Relaxed structures from a DFT study of interstitial O near the interface of amorphous ZrO2 on amorphous Al2O3

They can include metastable forms and reference structures, such as a clean host or a free molecule. Learned potentials proposed many of the starting structures, and made any amorphous part.

A periodic cell (Al52O159Zr40), relaxed in r2SCAN:
251
Lattice="11 0 0 0 11 0 0 0 23.5601" pbc="T T T"
O 0.72 4.514 0.109
Zr 0.027 6.546 0.189
Zr 1.128 9.48 0.313
Zr 4.62 2.234 0.422
O 2.327 0.149 0.496
O 9.61 3.089 0.516
O 3.846 5.364 0.492
O 6.981 7.194 0.513
Zr 8.114 1.786 0.795
O 9.905 8.176 1.006
Zr 7.945 8.878 1.042
Zr 4.437 9.991 1.035
O 1.398 7.636 1.44
O 4.339 7.737 1.424
O 8.547 10.911 1.361
O 0.856 1.926 1.63
O 7.462 4.94 1.576
O 6.244 9.79 1.781
Zr 5.414 5.731 1.893
O 4.31 1.019 1.979
O 5.01 3.616 2.014
O 10.212 5.761 2.084
Zr 0.017 3.786 2.157
O 0.597 9.956 2.254
O 6.939 1.585 2.534
Zr 2.038 0.588 2.748
O 3.195 9.804 2.651
Zr 10.653 8.163 2.934
O 1.671 4.302 3.013
O 8.485 8.963 3.091
Zr 2.98 7.852 3.231
O 6.69 6.675 3.348
Zr 8.356 5.332 3.379
O 3.962 6.077 3.353
Zr 7.425 10.778 3.428
Zr 5.197 2.301 3.585
O 9.559 3.586 3.62
O 1.21 7.055 3.936
O 3.298 1.553 4.105
O 9.074 0.696 4.217
O 7.004 3.9 4.191
O 9.456 6.977 4.314
O 0.99 0.72 4.475
O 6.091 9.569 4.458
Zr 2.754 4.856 4.58
O 4.476 3.827 4.699
O 10.981 9.033 4.836
Zr 7.51 7.935 4.855
Zr 8.392 2.491 5.043
O 6.523 1.414 5.103
O 3.451 8.341 5.11
Zr 10.41 10.812 5.547
O 1.796 3.323 5.605
O 7.605 5.97 5.661
O 8.544 9.565 5.693
Zr 0.14 7.134 5.781
Zr 5.918 4.724 5.948
Zr 2.366 1.353 5.985
O 1.715 5.836 6.08
Zr 4.809 9.394 6.133
O 4.211 0.364 6.248
O 10.097 1.968 6.289
O 10.245 5.378 6.408
O 4.238 5.87 6.372
O 6.489 8.244 6.615
O 7.809 3.493 6.7
O 1.35 10.799 6.783
O 4.977 3.193 7.13
Zr 0.725 4.088 7.174
Zr 5.817 1.316 7.396
O 1.063 8.003 7.382
O 7.839 0.745 7.568
Zr 8.509 5.332 7.582
Zr 2.949 6.834 7.617
Zr 7.886 9.508 7.638
O 9.976 10.409 7.592
O 1.578 2.3 7.892
O 6.458 5.289 7.929
O 8.976 7.518 7.887
O 3.733 8.712 7.923
O 5.867 10.272 7.944
Zr 9.555 1.598 8.257
O 10.029 3.75 8.427
Zr 0.767 9.789 8.441
O 1.595 5.384 8.468
O 3.946 0.907 8.828
Zr 5.154 4.148 8.96
O 6.174 2.29 9.186
O 4.152 6.033 9.27
O 0.036 0.728 9.515
Zr 4.309 9.988 9.52
O 3.275 3.568 9.627
O 8.589 5.578 9.618
O 8.464 9.496 9.637
Zr 2.276 1.724 9.747
O 2.195 10.356 9.859
Zr 9.414 7.493 9.985
O 8.945 2.182 10.114
O 5.811 8.448 10.129
O 0.099 8.656 10.056
O 2.352 7.342 10.249
Zr 2.228 5.275 10.381
Zr 9.615 4.087 10.641
O 0.85 3.786 10.675
O 5.753 10.92 10.727
O 5.806 4.013 10.943
Zr 4.542 7.213 11.023
Zr 5.678 1.879 11.12
O 10.578 6.109 11.161
Zr 7.27 9.679 11.243
Zr 10.194 0.852 11.446
O 3.737 1.669 11.441
O 3.699 9.04 11.474
O 8.389 7.899 11.646
Zr 1.586 8.922 11.57
O 1.305 1.473 11.742
O 3.878 5.184 11.82
O 8.176 0.418 11.957
O 8.271 4.495 12.202
O 6.177 6.578 12.228
O 10.181 2.727 12.254
Al 6.532 4.837 12.276
O 10.967 10.117 12.289
Al 0.878 3.211 12.384
O 2.902 6.122 12.366
Al 2.752 1.274 12.895
Al 10.744 6.303 12.921
O 6.471 2.184 12.964
O 1.089 7.509 13.131
Al 7.517 7.391 13.168
O 6.935 9.147 13.223
O 0.588 4.78 13.306
O 2.122 10.524 13.402
Al 8.119 1.4 13.533
O 2.213 2.939 13.56
O 9.066 6.387 13.745
O 4.256 0.694 13.824
O 9.813 0.763 13.865
Al 2.645 6.742 14.037
O 6.584 4.665 14.054
Al 0.324 10.703 14.057
Al 8.382 4.601 14.154
O 3.492 8.284 14.276
Al 5.618 1.597 14.419
O 8.658 2.871 14.472
Al 3.57 10.095 14.456
O 7.028 0.536 14.746
O 4.317 5.942 14.682
Al 1.485 4.099 14.872
O 6.738 7.33 14.939
Al 6.851 9.771 14.874
O 0.846 1.229 15.089
Al 10.217 2.145 15.111
Al 4.903 7.603 15.231
Al 5.356 4.679 15.307
O 1.871 5.848 15.36
O 10.819 9.666 15.404
O 5.188 9.558 15.481
O 5.189 2.873 15.573
O 10.823 3.828 15.583
O 8.222 9.196 15.83
O 8.402 5.234 15.982
O 3.055 10.849 15.976
Al 8.197 7.314 16.071
Al 2.167 1.372 16.239
O 2.38 3.227 16.196
O 9.97 7.095 16.397
O 9.621 1.237 16.506
Al 9.316 10.44 16.54
Al 10.209 5.196 16.649
Al 0.037 8.475 16.69
O 4.329 7.402 16.889
O 5.81 4.919 17.07
Al 2.174 6.253 17.085
Al 4.344 10.331 17.184
Al 5.466 2.45 17.337
O 1.604 7.942 17.36
O 5.264 0.777 17.468
Al 7.602 4.69 17.518
O 7.213 2.876 17.555
O 0.642 5.543 17.632
Al 8.483 1.68 17.743
O 7.362 7.161 17.675
O 10.325 9.708 17.822
O 7.998 10.998 17.793
O 2.414 1.562 17.953
Al 2.481 3.399 17.995
Al 5.628 7.651 18.015
O 9.511 4.372 18.121
O 3.134 5.209 18.139
O 5.532 9.374 18.22
O 2.967 10.089 18.402
O 4.346 3.185 18.585
Al 4.856 5.005 18.639
Al 2.119 8.682 18.886
Al 6.892 10.249 18.891
O 1.101 3.565 19.161
O 9.123 2.043 19.317
Al 0.074 5.075 19.289
O 7.569 5.134 19.273
Al 2.642 0.521 19.449
O 5.306 6.601 19.363
Al 8.019 6.962 19.446
Al 10.656 10.378 19.428
O 9.748 6.829 19.671
O 7.677 8.85 19.669
O 0.818 0.628 19.756
Al 8.756 3.823 19.765
O 0.658 8.989 19.847
O 3.016 7.917 20.175
O 6.672 0.421 20.268
O 1.083 6.221 20.274
Al 0.936 2.306 20.386
O 5.293 4.433 20.437
O 2.695 2.013 20.477
Al 3.924 3.223 20.582
Al 10.993 7.567 20.634
O 9.411 10.767 20.583
Al 8.237 1.267 20.7
O 10.18 4.229 20.752
O 3.704 10.65 20.767
O 7.762 3.009 21.006
Al 2.674 6.312 21.031
Al 5.757 6.065 21.128
O 7.28 6.976 21.164
Al 3.946 8.905 21.349
Al 5.246 0.295 21.434
O 2.944 4.539 21.363
Al 7.227 8.709 21.367
O 5.013 2.22 21.59
O 5.639 9.37 21.65
Al 6.335 3.447 21.827
O 4.368 6.945 21.892
O 0.406 2.412 22.093
O 0.086 8.092 22.333
Al 9.473 10.621 22.343
O 8.432 1.024 22.473
O 6.406 5.058 22.539
Al 10.316 3.857 22.555
O 8.338 9.29 22.592
O 2.017 6.404 22.753
O 9.397 5.511 22.939
O 3.143 8.89 23.038
O 0.032 10.955 23.044
Al 2.493 4.549 23.135
O 5.108 0.339 23.218
O 2.745 2.776 23.436
Al 1.256 1.532 23.458
O 6.553 2.703 23.485
Al 7.731 5.693 23.509
Al 3.519 7.088 23.519

A periodic cell (Al52O159Zr40, charge +1, net moment 1 μB), relaxed in r2SCAN:
251
Lattice="11 0 0 0 11 0 0 0 23.5601" pbc="T T T"
O 0.709 4.513 0.107
Zr 0.017 6.543 0.182
Zr 1.119 9.477 0.305
Zr 4.609 2.235 0.422
O 2.318 0.146 0.505
O 9.602 3.087 0.513
O 3.833 5.365 0.497
O 6.967 7.189 0.524
Zr 8.103 1.789 0.795
O 9.89 8.172 1.002
Zr 7.932 8.873 1.036
Zr 4.421 9.994 1.038
O 1.384 7.636 1.44
O 4.32 7.737 1.433
O 8.524 10.914 1.385
O 0.842 1.92 1.632
O 7.448 4.935 1.575
O 6.23 9.784 1.78
Zr 5.397 5.733 1.895
O 4.306 1.022 1.985
O 4.997 3.622 2.025
Zr 10.996 3.78 2.149
O 10.195 5.753 2.083
O 0.588 9.952 2.253
O 6.938 1.6 2.558
Zr 2.023 0.585 2.749
O 3.191 9.806 2.67
Zr 10.639 8.166 2.924
O 1.657 4.291 3.005
O 8.473 8.957 3.095
Zr 2.963 7.852 3.233
Zr 8.342 5.325 3.367
O 3.945 6.079 3.364
O 6.678 6.664 3.363
Zr 7.412 10.775 3.403
Zr 5.184 2.312 3.59
O 9.54 3.573 3.619
O 1.191 7.046 3.93
O 3.282 1.562 4.107
O 6.991 3.907 4.21
O 9.04 0.679 4.26
O 9.436 6.966 4.316
O 0.979 0.71 4.488
O 6.089 9.578 4.468
Zr 2.725 4.849 4.564
O 4.457 3.835 4.715
O 10.972 9.033 4.825
Zr 7.492 7.929 4.864
O 6.495 1.442 5.144
Zr 8.372 2.493 5.055
O 3.435 8.32 5.134
O 1.767 3.32 5.604
Zr 10.4 10.799 5.552
O 7.573 5.979 5.706
O 8.558 9.517 5.734
Zr 0.104 7.122 5.757
Zr 2.361 1.361 5.977
Zr 5.895 4.721 5.968
O 1.678 5.826 6.071
Zr 4.796 9.396 6.128
O 4.205 0.368 6.257
O 10.085 1.978 6.308
O 10.211 5.379 6.436
O 4.21 5.861 6.425
O 6.465 8.249 6.625
O 7.764 3.498 6.719
O 1.368 10.792 6.797
O 4.947 3.19 7.153
Zr 0.698 4.078 7.171
Zr 5.817 1.318 7.383
O 1.017 8.008 7.359
O 7.841 0.733 7.591
Zr 8.473 5.321 7.602
Zr 2.896 6.852 7.582
O 9.994 10.402 7.604
Zr 7.881 9.49 7.658
O 1.574 2.298 7.897
O 8.928 7.506 7.928
O 3.704 8.719 7.929
O 6.411 5.301 7.98
O 5.861 10.274 7.955
Zr 9.564 1.574 8.267
O 10.009 3.737 8.442
Zr 0.801 9.794 8.429
O 1.585 5.377 8.469
O 3.954 0.898 8.851
Zr 5.116 4.135 8.978
O 6.166 2.305 9.191
O 4.032 6.131 9.364
O 0.05 0.715 9.532
Zr 4.331 9.967 9.509
O 3.245 3.602 9.637
Zr 2.275 1.72 9.748
O 8.578 5.565 9.651
O 8.519 9.502 9.658
O 2.206 10.366 9.89
Zr 9.402 7.468 9.985
O 8.968 2.16 10.143
O 2.001 7.464 10.074
O 5.927 8.429 10.121
O 0.102 8.64 10.093
Zr 2.153 5.273 10.397
O 0.871 3.723 10.641
Zr 9.627 4.067 10.64
O 5.743 10.88 10.781
O 5.794 4.013 10.957
Zr 4.756 7.138 11.042
Zr 5.693 1.854 11.119
O 10.643 6.063 11.125
O 3.699 8.865 11.337
Zr 7.322 9.69 11.261
O 3.752 1.689 11.439
Zr 10.202 0.883 11.465
Zr 1.57 8.992 11.607
O 8.447 7.9 11.673
O 1.325 1.456 11.752
O 3.824 5.157 11.822
O 8.173 0.445 11.969
O 8.312 4.447 12.216
O 3.001 6.306 12.209
O 6.283 6.51 12.24
O 10.231 2.755 12.283
Al 6.583 4.744 12.307
O 10.962 10.13 12.3
Al 0.936 3.197 12.378
Al 2.781 1.268 12.894
Al 10.787 6.294 12.892
O 6.47 2.216 12.968
O 1.098 7.533 13.1
O 0.755 4.823 13.226
Al 7.585 7.372 13.192
O 6.954 9.123 13.221
O 2.147 10.501 13.376
Al 8.118 1.408 13.55
O 2.249 2.913 13.572
O 9.131 6.347 13.727
O 4.279 0.676 13.808
O 9.822 0.772 13.858
Al 2.66 6.748 13.975
O 6.623 4.655 14.081
Al 0.33 10.714 14.071
Al 8.42 4.593 14.187
O 3.518 8.284 14.23
Al 5.618 1.603 14.42
O 8.661 2.861 14.494
Al 3.594 10.088 14.46
O 4.339 5.939 14.613
O 7.024 0.534 14.735
Al 1.531 4.113 14.858
O 6.77 7.317 14.936
Al 6.859 9.77 14.87
O 0.858 1.227 15.082
Al 10.234 2.153 15.104
Al 4.918 7.596 15.206
Al 5.365 4.682 15.301
O 1.91 5.868 15.331
O 10.829 9.668 15.402
O 10.832 3.872 15.499
O 5.197 9.544 15.468
O 5.178 2.877 15.566
O 8.229 9.205 15.829
O 8.421 5.242 15.986
O 3.062 10.851 15.965
Al 8.203 7.332 16.101
Al 2.176 1.377 16.239
O 2.376 3.232 16.195
O 9.976 7.107 16.399
O 9.639 1.246 16.506
Al 9.322 10.449 16.547
Al 10.225 5.209 16.637
Al 0.048 8.482 16.694
O 4.333 7.38 16.859
O 5.818 4.924 17.06
Al 2.204 6.267 17.067
Al 4.341 10.339 17.19
Al 5.471 2.453 17.331
O 5.275 0.778 17.443
O 1.616 7.949 17.359
O 7.22 2.878 17.536
Al 7.612 4.686 17.511
O 0.667 5.54 17.604
Al 8.491 1.686 17.739
O 7.357 7.172 17.68
O 8.003 0.004 17.788
O 10.333 9.715 17.822
O 2.428 1.566 17.949
Al 2.491 3.406 17.994
Al 5.617 7.649 18.007
O 9.533 4.373 18.11
O 3.148 5.209 18.127
O 5.529 9.374 18.209
O 2.965 10.095 18.4
O 4.356 3.185 18.581
Al 4.867 5.002 18.637
Al 2.118 8.688 18.891
Al 6.892 10.252 18.885
O 1.11 3.57 19.153
O 9.115 2.052 19.317
Al 0.086 5.077 19.27
O 7.578 5.132 19.262
O 5.303 6.602 19.358
Al 8.016 6.965 19.447
Al 10.658 10.386 19.43
Al 2.641 0.527 19.451
O 9.747 6.835 19.66
O 7.674 8.856 19.668
O 0.817 0.639 19.75
Al 8.765 3.83 19.767
O 0.657 8.996 19.851
O 3.018 7.922 20.174
O 6.668 0.428 20.262
O 1.087 6.229 20.256
Al 0.937 2.317 20.385
O 5.298 4.434 20.435
O 2.696 2.019 20.476
Al 3.927 3.227 20.584
Al 10.991 7.568 20.627
O 9.408 10.776 20.581
Al 8.231 1.274 20.702
O 10.194 4.236 20.745
O 3.701 10.654 20.767
O 7.777 3.021 21.023
Al 2.671 6.316 21.027
Al 5.748 6.069 21.13
O 7.274 6.977 21.163
Al 5.244 0.298 21.435
O 2.945 4.543 21.363
Al 7.221 8.713 21.364
Al 3.943 8.909 21.351
O 5.015 2.223 21.593
O 5.636 9.376 21.653
Al 6.336 3.45 21.83
O 4.362 6.948 21.895
O 0.399 2.41 22.091
O 0.079 8.091 22.33
Al 9.467 10.622 22.337
O 8.417 1.016 22.479
Al 10.309 3.856 22.547
O 6.393 5.061 22.543
O 8.332 9.291 22.593
O 2.007 6.404 22.75
O 9.386 5.508 22.936
O 3.134 8.892 23.04
O 0.021 10.956 23.048
Al 2.483 4.549 23.132
O 5.095 0.341 23.221
O 2.734 2.776 23.438
Al 1.246 1.532 23.458
O 6.543 2.707 23.495
Al 7.72 5.692 23.509
Al 3.507 7.089 23.519

A periodic cell (Al52O159Zr40, charge -2), relaxed in r2SCAN:
251
Lattice="11 0 0 0 11 0 0 0 23.5601" pbc="T T T"
O 0.703 4.519 0.128
Al 3.273 7.144 0.067
Zr 0.019 6.569 0.155
Zr 4.628 2.276 0.424
Zr 1.104 9.471 0.387
O 9.609 3.103 0.511
O 3.723 5.418 0.531
O 7.079 7.25 0.544
O 2.305 0.154 0.576
Zr 8.128 1.791 0.821
Zr 4.471 9.988 1.034
O 10.089 8.296 1.051
Zr 8.029 8.934 1.067
O 1.669 7.55 1.248
O 4.375 7.784 1.393
O 8.613 10.935 1.381
O 7.438 4.977 1.604
O 0.85 1.949 1.671
O 6.301 9.835 1.768
Zr 5.345 5.808 1.877
O 4.319 1.092 1.99
O 5.004 3.682 1.987
O 10.222 5.872 2.106
Zr 10.996 3.821 2.157
O 0.772 9.789 2.405
O 6.935 1.598 2.547
O 3.337 9.88 2.705
Zr 2.097 0.614 2.784
O 1.606 4.334 3.069
Zr 10.624 8.047 3.066
O 8.482 8.941 3.12
Zr 2.95 7.939 3.249
O 3.912 6.154 3.348
Zr 8.265 5.33 3.425
O 6.623 6.686 3.384
Zr 7.377 10.78 3.493
Zr 5.181 2.392 3.583
O 9.487 3.589 3.561
O 1.235 7.046 3.898
O 3.292 1.634 4.119
O 9.079 0.709 4.178
O 6.937 3.897 4.213
O 9.373 6.946 4.389
O 1.005 0.725 4.49
O 6.044 9.518 4.477
Zr 2.647 5.009 4.619
O 4.407 3.95 4.652
Zr 7.443 7.951 4.893
Zr 8.361 2.48 5.021
O 10.89 8.946 4.978
O 6.516 1.381 5.06
O 3.401 8.378 5.144
Zr 10.406 10.828 5.533
O 1.835 3.386 5.626
O 7.51 5.962 5.693
O 8.455 9.666 5.655
Zr 2.379 1.382 6.028
Zr 5.802 4.764 5.978
Zr 10.866 7.12 6.074
O 4.196 0.346 6.151
O 1.571 5.912 6.179
Zr 4.736 9.383 6.229
O 10.029 1.948 6.269
O 10.165 5.139 6.25
O 4.146 5.92 6.463
O 7.708 3.437 6.698
O 6.508 8.285 6.693
O 1.298 10.839 6.785
O 4.827 3.234 7.114
Zr 0.725 4.101 7.184
Zr 5.698 1.376 7.43
Zr 8.486 5.221 7.542
O 1.072 8.044 7.475
O 7.758 0.819 7.626
O 9.383 7.275 7.634
Zr 7.787 9.713 7.603
O 9.908 10.464 7.59
Zr 2.854 6.9 7.753
O 1.543 2.328 7.872
O 6.416 5.254 7.964
O 3.744 8.721 8.02
O 5.802 10.344 7.953
Zr 9.532 1.617 8.264
O 9.992 3.738 8.414
O 1.627 5.313 8.549
Zr 0.731 9.821 8.455
O 3.822 0.926 8.595
Zr 5.061 4.171 8.991
O 5.995 2.346 9.2
O 4.096 6.001 9.44
O 0.037 0.758 9.503
O 8.36 9.244 9.488
O 8.575 5.576 9.571
Zr 2.219 1.681 9.735
Zr 4.336 10.191 9.719
O 2.138 10.331 9.816
Zr 9.432 7.431 9.948
O 3.271 3.49 9.991
O 8.911 2.164 10.109
O 0.009 8.72 10.063
O 2.241 7.35 10.201
O 5.771 8.566 10.204
Zr 2.12 5.308 10.536
O 6.011 0.079 10.634
Zr 9.59 4.038 10.64
O 0.758 3.766 10.664
O 5.783 4.131 10.936
O 3.708 0.908 11.117
O 10.633 6.104 11.113
Zr 4.537 7.242 11.055
Zr 5.487 2.007 11.231
Zr 7.311 9.666 11.24
Zr 10.284 0.812 11.475
O 3.65 9.035 11.48
O 8.455 7.86 11.64
Zr 1.569 8.919 11.552
O 1.414 1.513 11.712
O 8.424 0.197 11.995
O 10.164 2.693 12.237
O 8.318 4.532 12.2
O 3.266 5.946 12.199
O 6.189 6.554 12.232
Al 6.572 4.816 12.295
O 0.071 10.122 12.332
Al 0.866 3.157 12.396
Al 3.023 1.277 12.83
O 6.805 2.092 12.756
O 4.4 2.576 12.912
Al 10.78 6.3 12.889
O 1.168 7.455 13.029
O 0.682 4.799 13.216
Al 7.551 7.367 13.162
O 6.926 9.102 13.205
Al 8.247 1.361 13.542
O 2.184 10.572 13.498
O 4.556 0.297 13.631
O 2.002 2.786 13.693
O 9.135 6.363 13.746
Al 2.785 6.598 13.817
O 9.966 0.795 13.882
Al 5.572 1.688 14.084
O 6.64 4.549 14.058
Al 0.442 10.721 14.139
Al 8.438 4.566 14.171
O 3.598 8.183 14.187
Al 3.666 10.008 14.423
O 8.761 2.858 14.492
O 7.057 0.575 14.693
O 4.404 5.833 14.654
Al 6.831 9.836 14.827
Al 1.533 4.096 14.872
O 6.794 7.233 14.912
Al 10.302 2.132 15.173
Al 4.954 7.495 15.201
O 0.851 1.133 15.334
Al 5.372 4.526 15.278
O 1.975 5.846 15.261
O 10.831 9.608 15.384
O 5.248 2.716 15.586
O 10.882 3.848 15.575
O 5.248 9.428 15.564
O 8.206 9.206 15.792
O 3.28 10.958 15.922
O 8.462 5.197 15.995
Al 8.199 7.337 16.073
Al 2.287 1.401 16.238
O 2.466 3.252 16.203
O 9.969 7.094 16.43
O 9.599 1.212 16.513
Al 9.315 10.415 16.54
Al 10.271 5.214 16.645
Al 0.068 8.456 16.686
O 4.266 7.278 16.854
O 5.843 4.881 17.033
Al 2.349 6.276 16.997
Al 4.394 10.311 17.19
Al 5.535 2.33 17.338
O 1.641 7.933 17.335
Al 7.614 4.662 17.481
O 7.257 2.852 17.556
O 0.769 5.53 17.552
O 5.421 0.657 17.727
O 7.324 7.183 17.652
Al 8.5 1.641 17.766
O 10.352 9.698 17.812
O 8.026 10.961 17.833
O 2.565 1.578 17.954
Al 2.569 3.413 17.986
Al 5.574 7.596 17.988
O 3.209 5.178 18.146
O 9.64 4.403 18.159
O 5.453 9.289 18.258
O 2.946 10.096 18.344
O 4.452 3.151 18.6
Al 4.937 4.954 18.638
Al 6.762 10.323 18.848
Al 2.13 8.679 18.864
O 1.183 3.534 19.151
Al 0.177 5.027 19.205
O 7.603 5.134 19.217
O 9.126 2.069 19.33
Al 2.69 0.515 19.43
O 5.314 6.567 19.362
Al 7.966 7.016 19.43
Al 10.681 10.388 19.411
O 0.854 0.646 19.71
O 9.684 6.947 19.679
O 7.582 8.903 19.668
Al 8.811 3.865 19.767
O 0.689 9.008 19.847
O 3.047 7.923 20.141
O 1.094 6.251 20.171
O 6.683 0.441 20.315
Al 0.991 2.298 20.397
O 2.742 1.989 20.498
O 5.343 4.435 20.475
Al 3.969 3.212 20.581
Al 10.988 7.577 20.598
O 9.454 10.798 20.584
Al 8.25 1.289 20.717
O 10.251 4.256 20.747
O 3.745 10.63 20.734
Al 2.679 6.313 20.98
O 7.827 3.066 21.051
Al 5.707 6.096 21.179
O 7.239 6.991 21.164
O 2.964 4.529 21.331
Al 7.219 8.736 21.375
Al 3.949 8.879 21.374
Al 5.253 0.297 21.458
O 5.048 2.236 21.613
O 5.633 9.377 21.742
Al 6.368 3.48 21.847
O 4.303 6.962 21.927
O 0.424 2.408 22.098
O 0.05 8.087 22.307
Al 9.499 10.633 22.335
O 8.446 1.028 22.487
Al 10.32 3.859 22.546
O 6.367 5.092 22.605
O 1.933 6.358 22.637
O 8.37 9.298 22.59
O 9.386 5.513 22.947
O 3.082 8.935 23.025
Al 2.466 4.557 23.101
O 0.038 10.966 23.084
O 5.08 0.373 23.234
O 2.738 2.786 23.436
Al 1.25 1.536 23.498
O 6.578 2.718 23.501
Al 7.728 5.714 23.542
